compound  space group  method  remark  highest zone-center phonon [cm⁻¹]
AlNiPt₂Co₂  P4mm, tetragonal  PET-OMat-S (machine-learned potential)  without LO-TO splitting  319
ZnHg₂STe₂  P3m1, trigonal  PET-MAD-S 1.6 (machine-learned potential)  without LO-TO splitting  290
LiRbGeF₆  P312, trigonal  SevenNet-l3i5 (machine-learned potential)  without LO-TO splitting  565
In₂B₂PAs₃  Cm, monoclinic  DFT-PBEsol  without LO-TO splitting  610
Ti4TaFe5  P4/mmm  EAM (force field)  without LO-TO splitting  268
InZr₂  P6₃/mmc, hexagonal  PET-OMAD-S (machine-learned potential)  without LO-TO splitting  201
Fe2PtNi  I4/mmm  EAM (force field)  without LO-TO splitting  269
AlCoIrMg  F4̄3m, cubic  PET-OMat-S (machine-learned potential)  without LO-TO splitting  354
LaYO2Te  I4mm  DFT-PBEsol  without LO-TO splitting  466
CoTa₄Si  P4/mcc, tetragonal  DFT-PBEsol  without LO-TO splitting  443
Mo₄Nb₅  P3̄m1, trigonal  DFT-PBEsol  without LO-TO splitting  249
Zn₂Rh₃Zr  P3̄m1, trigonal  PET-MAD-S 1.6 (machine-learned potential)  without LO-TO splitting  224